Computed values

[DD-PBE0 on HSE06 geometries] GaN (gallium(III) nitride), V_Ga–B_Ga complex, charge -2, spin 1/2, about C1 symmetry, nucleus: Ga with 4 N at 1.93 to 1.99 Å, 4.36 Å from the atom with the most spin: quadrupole coupling eQVzz/h of ⁶⁹Ga = 7.72 MHz, net spin on the atom (in its Voronoi cell) = 0.012 electrons